Crystal  Case  Functional  Remark  Hydroxylation energy of the stoichiometric interface relative to O2 and H2 at 0 K, uncorrected [eV per OH added]
a shorted capacitor of polar (Pca21) Hf0.5Zr0.5O2 (001) between N-ended TiN(111) electrodes  8 cation planes thick, ordered alloy, rock-salt TiN strained to fit the film, abrupt single-domain model, polarization counted from cubic fluorite, with 1/2 O added and 1/2 H added for each outermost cation at its top interface, polarized away from the top interface  PBEsol on r2SCAN+rVV10 geometries  not checked against measurements; an electrode reconstructed; an electrode reconstructed in the reference capacitor; includes any change in the interface's reconstruction  -3.48
(001)-oriented polar orthorhombic ZrO2 (space group Pca2_1) between short-circuited (110)-oriented tungsten electrodes  8 cation planes thick, bcc W strained to fit the film, abrupt single-domain model, polarization counted from cubic fluorite, with 1/2 O added and 1/2 H added for each outermost cation at its top interface, polarized away from the top interface  PBEsol on r2SCAN+rVV10 geometries  not checked against measurements; includes any change in the interface's reconstruction  -4.41
a shorted capacitor of polar (Pca21) Hf0.5Zr0.5O2 (001) between O-ended IrO2(100) electrodes  8 cation planes thick, ordered alloy, rutile IrO2 strained to fit the film, abrupt single-domain model, polarization counted from cubic fluorite, with 1/2 O added and 1/2 H added for each outermost cation at its top interface, polarized away from the top interface  PBEsol with a finer k-mesh on r2SCAN+rVV10 geometries  not checked against measurements; the reference film became distorted at an interface; includes any change in the interface's reconstruction  -0.85
shorted FeCAP made of (001)-oriented Pca21 ZrO2 and (111)-oriented, titanium-terminated TiN electrodes  8 cation planes thick, rock-salt TiN strained to fit the film, abrupt single-domain model, polarization counted from cubic fluorite, with 1/2 O added and 1/2 H added for each outermost cation at its top interface, polarized toward the top interface  RPBE on r2SCAN+rVV10 geometries  not checked against measurements; includes any change in the interface's reconstruction  -5.22